Simulation summary

Task: estimate the LDA result for MgSn3C in Pm-3m.
Answer: average DOS within approximately ±0.2 eV of the Fermi level 0.632 states/eV per atom

Q: What does r²SCAN give for Cu4YMg in F-43m, No. 216?
A: The average DOS within approximately ±0.2 eV of the Fermi level is 0.410 states/eV per atom.

Task: estimate the SCAN+rVV10 result for Ni5Fe2Mo in I4/mmm, No. 139 (remark: doubtful).
Answer: average DOS within approximately ±0.2 eV of the Fermi level 0.718 states/eV per atom, spin polarization P close to the Fermi level -44.91 % and largest local spin magnetic moment μ_spin 2.748 μB

Task: estimate the PBEsol+SOC result for VNiLa2O6 in R-3, No. 148 (at 4.5 GPa).
Answer: average DOS within approximately ±0.2 eV of the Fermi level 0.502 states/eV per atom, largest local spin magnetic moment μ_spin 1.374 μB and highest atom-resolved orbital moment mL in absolute value 0.120 μB